[r2SCAN] CsAuMnTe2 [Cmme] (remark: not the ground state; doubtful): directionally averaged hole effective mass (harmonic mean) = 0.988 m_0
[PBEsol] Cu2AlInSeSTe2 [P1]: directionally averaged hole effective mass (harmonic mean) = 0.179 m_0, GH = 24.35 GPa, Hill-averaged Young's modulus = 64.61 GPa, highest Γ-point phonon frequency of the simulation cell = 374.0 1/cm, mixing energy relative to Cu2Al2SeSTe2 and Cu2In2SeSTe2 in the C2 structure = 3.306 meV atom⁻¹, polycrystalline Poisson's ratio ν (Hill average) = 0.327
[PBEsol] Cs2PRb [Fm-3m]: directionally averaged hole effective mass (harmonic mean) = 0.800 m_0, GH = 4.17 GPa, Hill-averaged Young's modulus = 11.39 GPa, elastic modulus C11 = 14.44 GPa, elastic modulus C12 = 13.90 GPa
[r2SCAN] InLiP [P-3m1]: directionally averaged hole effective mass (harmonic mean) = 0.224 m_0